Computed values

Calculations on the elementary step RuOF4* + * → RuOF3* + F* on Ru(0001) with harmonic transition-state theory on optB88-vdW//rev-vdW-DF2 (remark: the same calculation in rev-vdW-DF2 missed its lab check on barriers) yield a log10 of the forward rate constant in s⁻¹ at 200 °C of 10.8, a log10 of the forward rate constant in s⁻¹ at 300 °C of 11.3, a log10 of the forward rate constant in s⁻¹ at 400 °C of 11.6, a log10 k_b (s⁻¹ per site, unit coverages) at 300 °C of 6.5 and a log10 of the probability of reaction per surface impingement from the gas at 300 °C of 0.0.